Compound	Case	Functional	Remark	Quadrupole coupling constant C_Q of ¹¹⁵In [MHz]
amorphous InGaZnO4	In atom (bonded to 6 O; 3.96 Å from the defect) at an O vacancy holding one H (charge -1; as H on metal; the missing O was bonded to 1 In, 1 Ga and 1 Zn; nearest metals Ga at 1.4 Å, In at 1.7 Å, Zn at 2.2 Å, Zn at 3.3 Å and In at 3.5 Å)	HSE06 on r2SCAN geometries	such values missed their lab check, which had only other elements; a learned potential made the glass; metals trap two of the electrons, and in HSE06 such forms are almost never as stable as charge +1	-155